We ran r²SCAN ΔSCF on r²SCAN+rVV10 geometries on a surface Ti atom (bonded to 5 O, and to O of the adsorbate; 0.7 Å below the adsorbate-free surface's top heavy atom) beside intact adsorbed SiMe3(OMe) on clean (101) face of TiO2 in the anatase structure (at a coverage of 0.86/nm²) (remark: its lab check passed, but had no case like this; less sure for a transition metal in a compound) and found that its Ti 2p3/2 XPS shift due to initial-state effects, measured from the substrate's own peak is -0.12 eV.